Compound, Symmetry, Case, Method, Energy relative to the zinc blende structure [meV/atom]
6H-SiC, -, P63mc before relaxation, DFT-PBEsol, -1.17
BP, P6₃/mmc, -, PET-OMat-S (machine-learned potential), 1236
GaP, R-3m, -, RPBE+D3, 109.4
magnesium telluride MgTe, Fm3̄m, relaxed from P3221, PET-OMat-S (machine-learned potential), 63.47